DFT-PBEsol predicts that SnZnTi<sub>6</sub> (space group P-6m2) has a formation energy from the elements of -0.2 eV per atom. r2SCAN0 predicts that Ca23CdZr4O32 (space group Cmmm) has a formation energy from the elements of -3.3 eV per atom. r2SCAN+D4 gives Ta<sub>3</sub>Te<sub>4</sub>S<sub>2</sub> (space group C2/m) a B<sub>0</sub> of 31 GPa. r2SCAN+rVV10 gives VSn<sub>7</sub>Zn<sub>8</sub>Ag<sub>16</sub>Te<sub>8</sub>S<sub>24</sub> (space group Cm) a volume of 24 Å³/atom. DFT-r2SCAN predicts that Pb<sub>5</sub>Co<sub>3</sub>Ge (space group C2/m) has a shear modulus of elasticity of 36 GPa and a Young's modulus of elasticity of 92 GPa. DD-RSH-CAM with spin-orbit coupling gives Ca4Bi2O9 (space group P-3c1) a calculated energy gap of 4.5 eV. r2SCAN+rVV10 predicts that La<sub>10</sub>Te<sub>19</sub> (space group P4<sub>2</sub>/n) has a volume of 33 Å³/atom. DFT-r2SCAN gives ZrSiSe (space group P4/nmm) an E<sub>surf</sub> for the lowest-energy termination of the most easily formed face of 0.15 J/m^2 and a Φ (lowest-energy face, lowest-energy termination) of 4.85 eV.